compound  symmetry  method  remark  energy of mixing from Ta and Ag in the Im-3m structure [meV/atom]
cubic TaAg  Pm-3m, cubic  PET-OMat-S (machine-learned potential)  -  600.6
tetragonal TaAg3  P4/mmm, tetragonal  PBEsol  doubtful: the cell and its end members may not have kept one structure  331.7